DFT results

Crystal  Case  Functional  Remark  Work function of the uncoated surface [eV]
clean tetragonal W2N(001) with the β-Mo2N structure  ordered monolayer of the thiol C4H10S (R-SH → RS* + ½ H2, R = butyl), 3.64 molecules per nm², 2 per cell  BEEF-vdW on rev-vdW-DF2 geometries  not checked against measurements  4.18
clean θ-TaN(0001) slab terminated in Ta  ordered monolayer of the amine C8H19N (R-NH2 → RNH2*, R = octyl), 3.84 molecules per nm², 2 per cell  optB88-vdW on rev-vdW-DF2 geometries  not checked against measurements; noisy by about 0.05 eV  5.26
bare Al(111) surface  ordered monolayer of the carboxylic acid C13H23F3O2 (R-COOH → RCOO* + ½ H2, R = 12,12,12-trifluorododecyl), 3.63 molecules per nm², 1 per cell  r2SCAN+rVV10 on rev-vdW-DF2 geometries  not checked against measurements  4.17
bare Rh(111) surface  ordered monolayer of the carboxylic acid C7HF5O2 (R-COOH → RCOO* + ½ H2, R = pentafluorophenyl), 3.22 molecules per nm², 2 per cell  optB88-vdW on rev-vdW-DF2 geometries  not checked against measurements; noisy by about 0.05 eV  5.46
pristine RuAl(110)  ordered monolayer of the thiol C11H24S (R-SH → RS* + ½ H2, R = undecyl), 5.32 molecules per nm², 2 per cell  optB88-vdW on rev-vdW-DF2 geometries  not checked against measurements; r2SCAN+rVV10's magnetism here may be an artefact; noisy by about 0.05 eV  4.91
bare RuO2(110)  ordered monolayer of C6H6O (R-OH → RO* + H*, R = phenyl, H* on a surface anion), 5.1 molecules per nm², 2 per cell  r2SCAN+rVV10 on rev-vdW-DF2 geometries  not checked against measurements; r2SCAN+rVV10's magnetism here may be an artefact  5.61
pristine NiAl(110)  ordered monolayer of the phosphonic acid C12H27O3P (R-PO(OH)2 → RPO3* + H2, R = dodecyl), 3.46 molecules per nm², 2 per cell  BEEF-vdW on rev-vdW-DF2 geometries  not checked against measurements  4.91
bare Ir(111)  ordered monolayer of the thiol C6HF5S (R-SH → RS* + ½ H2, R = pentafluorophenyl), 3.14 molecules per nm², 2 per cell  rev-vdW-DF2  not checked against measurements  5.79
bare Ta(110) surface  ordered monolayer of the phosphonic acid C18H39O3P (R-PO(OH)2 → RPO3* + H2, R = octadecyl), 5.21 molecules per nm², 2 per cell  optB88-vdW on rev-vdW-DF2 geometries  not checked against measurements; noisy by about 0.05 eV  4.99
bare Pt(111) surface  ordered monolayer of the carboxylic acid C12H24O3 (R-COOH → RCOO* + ½ H2, R = 11-hydroxyundecyl), 3.75 molecules per nm², 1 per cell  optB88-vdW on rev-vdW-DF2 geometries  not checked against measurements; noisy by about 0.05 eV  6.00
bare Cu(110) surface  ordered monolayer of the amine C6H7N (R-NH2 → RNH2*, R = phenyl), 3.19 molecules per nm², 2 per cell  r2SCAN+rVV10 on rev-vdW-DF2 geometries  not checked against measurements  4.56
pristine TiC(100)  ordered monolayer of the thiol C18H38S (R-SH → RS* + ½ H2, R = octadecyl), 4.29 molecules per nm², 2 per cell  optB88-vdW on rev-vdW-DF2 geometries  not checked against measurements; noisy by about 0.05 eV  4.69
pristine TiN(100)  ordered monolayer of the phosphonic acid C12H24F3O3P (R-PO(OH)2 → RPO3H* + ½ H2, R = 12,12,12-trifluorododecyl), 3.2 molecules per nm², 2 per cell  optB88-vdW on rev-vdW-DF2 geometries  not checked against measurements; noisy by about 0.05 eV  3.19
bare Re(0001)  ordered monolayer of the amine C4H11N (R-NH2 → RNH2*, R = butyl), 4.36 molecules per nm², 2 per cell  optB88-vdW on rev-vdW-DF2 geometries  not checked against measurements; noisy by about 0.05 eV  5.26
bare Ag(111) surface  ordered monolayer of the alcohol C12H26O (R-OH → RO* + ½ H2, R = dodecyl), 4.63 molecules per nm², 1 per cell  optB88-vdW on rev-vdW-DF2 geometries  not checked against measurements; noisy by about 0.05 eV  4.80
bare CoSi2(111), ending in a Si-Co-Si trilayer  ordered monolayer of the phosphonic acid C4H11O3P (R-PO(OH)2 → RPO3H* + ½ H2, R = butyl), 3.28 molecules per nm², 2 per cell  BEEF-vdW on rev-vdW-DF2 geometries  not checked against measurements  5.37
bare WC(0001), ending in W  ordered monolayer of the phosphonic acid C10H6F17O3P (R-PO(OH)2 → RPO3H* + ½ H2, R = 1H,1H,2H,2H-perfluorodecyl), 3.42 molecules per nm², 1 per cell  optB88-vdW on rev-vdW-DF2 geometries  not checked against measurements; noisy by about 0.05 eV  5.07